Computed values

Within HSE06+D3, triclinic SbAsTe3 (space group P1, triclinic) is found to have a formation energy of 0.02 eV per atom.
Within r2SCAN+U, tetragonal CsV2O5 (cesium vanadium oxide) (space group P4/n, tetragonal) is found to have a formation energy of -2.46 eV per atom.
Within DFT-r2SCAN, cubic intermetallic LuNi4In (space group F-43m, cubic) is found to have a density of 10.51 g/cm³, an energy above competing phases of -35 meV/atom, a cohesive energy of 4.61 eV/atom and a states at Fermi level of 0.77 per eV per atom.
orthorhombic GdW2N4 (gadolinium tungsten nitride) (space group Pmm2, orthorhombic) was studied in DFT-r2SCAN, where its magnetic moment equals 0.99 μB per atom.